Calculated properties

At the scalar-relativistic PBE0 level, an isolated pair of neutral F and Ni atoms (lowest electronic state found, relative to the separate atoms) (remark: not checked against measurements) shows an interaction energy (0.4 Å apart) of 966.5 eV, an interaction energy (0.45 Å apart) of 670.1 eV, an interaction energy (0.5 Å apart) of 474.4 eV, an interaction energy (0.6 Å apart) of 253.5 eV, an interaction energy (0.7 Å apart) of 144.8 eV and an interaction energy (0.8 Å apart) of 85.86 eV.